compound; symmetry; case; functional; volume [Å³/atom]
rhombohedral intermetallic Ti2Nb3Fe; R-3m; -; HSE06; 16.8
tetragonal intermetallic IrRhPt10; I4/mmm; at 3 GPa; SevenNet-0 (machine-learned potential); 15.3